DFT results

crystal; symmetry; theory; computed band gap [eV]
CaMnSe2; I41/amd; HSE06; 2.57